DFT results

HSE06 hybrid DFT gives the (11-20) surface of Sr3Bi2 (space group P-3m1) (8.4 Å film) a CBM depth below vacuum of 3.06 eV.
HISS gives the (110) surface of cubic Pd2Si (space group Fm-3m) (12.0 Å film) (remark: doubtful: it includes the strain energy of another functional's geometry) a surface energy per unit area of 1.07 J/m2.
HSE06 hybrid DFT predicts that a palladium substitutional on nickel (PdNi) (4-fold site) in orthorhombic Ni3RhSr2Sb4 (space group C222) (1 in 9) has a density of states within about 0.4 eV of the Fermi energy of 0.428 states/eV per atom.
r2SCAN meta-GGA predicts that orthorhombic Ni2Co2Ta7Zr (space group Cmm2) has a mass density of 14.04 g/cm3, a mean nearest-neighbour (NN) spacing of 2.558 Å, a cell parameter a of 4.946 Å, a cell length b of 8.723 Å, a unit-cell parameter c of 8.737 Å and an average bond length from Ta to its 15 closest atoms of 2.993 Å.